First-principles data

Formula & Space group & Functional & Result \\
\hline
MgHg2Te3 & Cc & perturbation theory (r2SCAN) & electronic permittivity, as AMSET was given it 9.3 \\
Ca3 O8 V2 & C2/m & HSE06 & electronic permittivity 3.43; lowest optical vibration at Γ -29 cm⁻¹; highest vibration at Γ, with the longitudinal shift 1038 cm⁻¹ \\
Co1 O4 Pr1 Sr1 & I4mm & Meep, on r2SCAN+U with the gap of HSE06 & wire-grid extinction ratio at 193 nm 18.2 dB; wire-grid transmittance at 193 nm 35 % \\
B2 Ir1 Mo2 & Pnnm & r²SCAN & bulk modulus 326 GPa \\
As3 Sb1 Se6 & P-1 & HSE06 & theoretical least direct gap 2.00 eV; theoretical band gap with spin-orbit coupling 1.82 eV \\
ThCu4Au & F-43m & r²SCAN & volume 16 Å³ per atom \\
LaGe & Cmcm & GGA-PBEsol & magnetic moment 0.0 μB per atom \\
Ga1 N2 Y1 & Pna2$_{1}$ & an independent-particle absorption spectrum (r2SCAN, shifted to HSE06's gap) & theoretical height of the onset of absorption above the band gap 0.10 eV; birefringence at 589 nm 0.080; refractive index at 589 nm 2.44 \\
HfTaRe & Imma & r²SCAN & magnetic moment 0.0 μB per atom \\
La1 O1 Sn1 & P4/nmm & r2SCAN, for the best-conducting or the mean polarisation & photon energy at which transitions between bands give an ε2 of 1 for the best-conducting or the mean polarisation 0.32 eV \\
Al5 In3 O12 & Ia-3d & HSE06 & magnetic moment 0.0 μB per atom \\
Bi1 Rb1 S4 Si1 & P2$_{1}$/c & r²SCAN & depth of absorption at 30.4 nm by TDDFT 81.7 nm; depth of absorption at 58.4 nm by TDDFT 16.3 nm; reflectance at 30.4 nm by TDDFT 0.19 %; reflectance at 58.4 nm by TDDFT 5.5 % \\